DFT results

Calculations on the reaction O-Hf(NEtMe)3* → O-HfH(NEtMe)2* + MeN=CHMe (β-hydride elimination; following O-H* + Hf(NEtMe)4 → O-Hf(NEtMe)3* + HNEtMe; the grafted Hf is bonded to one O and one OH of the surface) on α-cristobalite SiO₂(101) terminated by 4.9 non-geminal single silanol groups per nm² (1.63 nm² cell) with ωB97M-V//r²SCAN+rVV10 (remark: not checked against measurements) yield an overall reaction energy, products separated of 2.24 eV, an E_rxn to the isolated products, best site sampled of 2.12 eV, a reaction energy to the adsorbed products, before desorption of 1.26 eV and a desorption energy of the gaseous product of 0.98 eV. With rev-vdW-DF2, we obtain for the conversion of adsorbed CH₃C(CH₂)N and adsorbed oxygen into adsorbed CH₃C(CH)N and adsorbed OH on Mo(110) (remark: not checked against measurements) an energy change of the surface reaction, each species adsorbed on its own of 0.71 eV. Calculations on the etch step (*Si)3SiBr + Br(g) → (*Si)2SiBr2 + *Si• (Br• breaking the Si-Si back bond) on Si(111), with one Br on each top Si atom (1.15 nm² cell) with HSE06-D3(BJ)//r²SCAN+rVV10 (remark: not checked against measurements; a ligand bridges two atoms, which the equation doesn't show; its electronic state is in doubt; other bonds change too; the product isn't quite the equation's; without the halogen atom's spin-orbit coupling) yield a ΔE from the separated reactants to the product of 1.99 eV. With RPBE//rev-vdW-DF2, we obtain for the fragmentation of surface-bound SiHN(CH₃)₂ into surface-bound N(CH₃)₂ and SiH on the silicon-terminated (101̄1) face of MoSi₂ in its hexagonal form (remark: not checked against measurements) an energy change of the surface reaction, each species adsorbed on its own of -0.17 eV. With r²SCAN+rVV10//rev-vdW-DF2, we obtain for the dissociation of adsorbed Ti(NH₃) into adsorbed Ti(NH₂) and H on the N/Ti-terminated TiN(100) surface (remark: this method puts whole depositions too far uphill) an energy change of the surface reaction, each species adsorbed on its own of -0.83 eV. Calculations on the surface reaction Ta(CH₃)₃Cl₂* + SiI₃* ⟶ Ta(CH₃)₃Cl* + SiClI₃* on the Si-terminated TaSi₂(101̄2) slab with rev-vdW-DF2 (remark: this method puts whole depositions too far uphill) yield an energy change of the surface reaction, each species adsorbed on its own of 1.28 eV. Calculations on *Al(CH₃)₃F → *Al(CH₃)₃ + *F over Rh(111) with r²SCAN+rVV10//rev-vdW-DF2 (remark: this method puts whole depositions too far uphill; a bond is so stretched that an adsorbate may be little more than its pieces; a pose with a barely broken bond is lower; the slab's lower magnetic state isn't used) yield an energy change of the surface reaction, each species adsorbed on its own of -0.09 eV. Calculations on the etch step *RuCl + *Cl → RuCl2(g) (the Ru is an adatom, and takes Cl from the terrace) on Ru(0001) at a terrace loading of 6.0 Cl/nm² (1.01 nm² cell) with RPBE//r²SCAN+rVV10 (remark: not checked against measurements; its electronic state is in doubt; the open-shell product is less sure) yield a ΔE_rxn including desorption of the products of 2.62 eV. Calculations on *CH₃NC(CH₃)O → *CH₃C(O)NCH₂ + *H over Ni(111) with optB88-vdW//rev-vdW-DF2 (remark: not checked against measurements) yield an energy change of the surface reaction, each species adsorbed on its own of 0.06 eV. Calculations on HCO(ads) → CO(ads) + H(ads) on NiSi(010) (Ni/Si termination, b < a < c) with r²SCAN+rVV10//rev-vdW-DF2 (remark: not checked against measurements) yield an energy change of the surface reaction, each species adsorbed on its own of 0.42 eV. Calculations on the reaction cyclo[CH2CH2CH2CH2CH]* → cyclo[CH2CH2CH2CHCH]* + H* on Ir(111) with RPBE//rev-vdW-DF2 (remark: not checked against measurements) yield an energy change of the surface reaction, each species adsorbed on its own of -0.30 eV. With r²SCAN+rVV10, we obtain for the etch step *OH + *OH → *O + H2O(g) (H2O forming from OH and a neighbouring OH; once the site has reacted with 2 HF) on bare a-HfO₂ (1.19 nm² cell) (remark: not checked against measurements; one patch of a glass that a learned potential made; the initial surface may have a lower form) a ΔE_rxn including desorption of the products of 2.17 eV and a reaction energy to the adsorbed products, before desorption of 1.05 eV. Calculations on the reaction O-H* + O-GaMe2* → (O)2GaMe* + CH4 (later ligand exchange; following O-H* + GaMe3 → O-GaMe2* + CH4; the grafted Ga is bonded to one O and one OH of the surface) on hydroxylated alpha-Al₂O₃ (0001) surface with 15.3 bridging OH groups per square nanometre (1.37 nm² cell) with HSE06-D3(BJ)//r²SCAN+rVV10 (remark: not checked against measurements) yield an overall reaction energy, products separated of -0.35 eV, a reaction energy to the adsorbed products, before desorption of -0.56 eV and a desorption energy of the gaseous product of 0.20 eV. Calculations on *WO₂F → *WOF + *O over W(110) with optB88-vdW//rev-vdW-DF2 (remark: this method puts whole depositions too far uphill) yield an energy change of the surface reaction, each species adsorbed on its own of -0.70 eV. Calculations on the reaction GeH3* + H* → GeH2* + H2(g) (elimination from an adsorbed fragment; the group's H leaves with the other site's H) at two bonded surface atoms (Ge-GeH3 and Ge-H) on H/Si(110) surface, H-covered everywhere but the reaction site (1.25 nm² cell) with RPBE//r²SCAN+rVV10 (remark: not checked against measurements) yield an E_rxn to the isolated products, best site sampled of 1.19 eV. With rev-vdW-DF2//r²SCAN+rVV10, we obtain for the reaction O-H* + Ru(tmm)(CO)3 → O-Ru(CO)3(tmm·H)* (Ru(tmm)(CO)3 = tricarbonyl(trimethylenemethane)ruthenium) on Cu₂O(100) with a bridging OH density of 5.6 nm⁻², as a model of the native oxide on Cu (1.43 nm² cell) (remark: not checked against measurements) a reaction energy with the products still adsorbed, referenced to the separated reactants of -0.14 eV. Calculations on the reaction CH3NH2* → CH2NH2* + H* on Si-terminated ZrSi2(021) (axes c < a < b) with rev-vdW-DF2 (remark: not checked against measurements) yield an energy change of the surface reaction, each species adsorbed on its own of -0.67 eV. Calculations on the reaction Si-O + H2O → Si-OH + H-O of one molecule with one Si-O bond in amorphous CaMgSi2O6 (lowest found in a search over such bonds) with r²SCAN on r²SCAN+rVV10 geometries (remark: the same calculation in r2SCAN+rVV10 missed its lab check on reaction energies; a learned potential made the glass; the search is unsure in glasses with a metal) yield an energy of reaction from the separated gas molecule and glass, negative when energetically favored of -0.84 eV. Calculations on Al(CH₃)₂ClF(ads) → Al(CH₃)₂Cl(ads) + F(ads) on Al-terminated γ-TiAl(110) with optB88-vdW//rev-vdW-DF2 (remark: this method puts whole depositions too far uphill) yield an energy change of the surface reaction, each species adsorbed on its own of 0.52 eV. Calculations on the reaction Si3H8* → SiH3SiH2* + SiH3* on Si-terminated C54-TiSi2(111) precovered with 8.8 Si per nm² (1.36 nm² cell) with RPBE//rev-vdW-DF2 (remark: not checked against measurements) yield an energy change of the surface reaction, each species adsorbed on its own of -0.87 eV. Calculations on the dissociation of adsorbed SiH₂CH₃ into adsorbed SiHCH₃ and H on the Co/Si-terminated CoSi₂(110) surface with optB88-vdW//rev-vdW-DF2 (remark: not checked against measurements) yield an energy change of the surface reaction, each species adsorbed on its own of 0.12 eV. Calculations on the reaction Ti(CH3)(Cp)* → Ti(Cp)* + CH3* on Al-terminated Al3Ti(110) with optB88-vdW//rev-vdW-DF2 (remark: this method puts whole depositions too far uphill) yield an energy change of the surface reaction, each species adsorbed on its own of -0.17 eV. With rev-vdW-DF2//r²SCAN+rVV10, we obtain for the reaction Ru(tmm)(CO)3 → Ru(tmm)(CO)2* + CO (Ru(tmm)(CO)3 = tricarbonyl(trimethylenemethane)ruthenium) at a full inhibitor layer of 3-hexyne (bound by hexyne + H* → C6H11*; 3.0 per nm²), less one molecule per cell, on monoclinic ZrO₂(1̄11), hydroxylated (4.5 bridging OH per nm²) (1.33 nm² cell) (remark: not checked against measurements; the reference layer relaxed to a lower form; the separated products may be too high) a reaction energy from the separated reactants to the separated products of 1.79 eV. With ωB97M-V//r²SCAN+rVV10, we obtain for the reaction RuO4 → RuO4 (which only trades O with the surface, and is left with no bond to it) on amorphous WO3 with 4.1 OH per nm² (a model of tungsten's native oxide) (1.46 nm² cell) (remark: not checked against measurements; a product has no bond to the surface, and might desorb; one patch of a glass that a learned potential made) a reaction energy with the products still adsorbed, referenced to the separated reactants of -0.58 eV. With r²SCAN+rVV10, we obtain for the reaction Ru(EtCp)2 → C14H17Ru* + H* (by C-H scission; Ru(EtCp)2 = bis(ethylcyclopentadienyl)ruthenium) at a full inhibitor layer of ethanol (bound by EtOH → C2H5O* + ½ H2; 4.7 per nm²), less one molecule per cell, on Cu(111) (clean surface) (1.48 nm² cell) (remark: not checked against measurements; the inhibitors move aside, over an unknown barrier) a reaction energy with the products still adsorbed, referenced to the separated reactants of -0.48 eV. With rev-vdW-DF2, we obtain for the reaction CH3CHCH2* → CH3CHCH* + H* on Ru/Si-terminated CsCl-type RuSi(110) (remark: not checked against measurements) an energy change of the surface reaction, each species adsorbed on its own of 0.22 eV. Calculations on the reaction AlMe2(OiPr) → C5H12AlO* + H* (by C-H scission; AlMe2(OiPr) = isopropoxodimethylaluminium) on Co(0001) (clean surface) (0.84 nm² cell) with rev-vdW-DF2//r²SCAN+rVV10 (remark: not checked against measurements) yield an E(adsorbed products) − E(separated reactants), with the surface annealed of -2.23 eV. Calculations on the reaction chain-C6* → CCCC* + C2* on Si-terminated tetragonal WSi2(112) (chain-C6: a chain of bare carbon atoms) with r²SCAN+rVV10//rev-vdW-DF2 (remark: not checked against measurements) yield an energy change of the surface reaction, each species adsorbed on its own of 1.31 eV.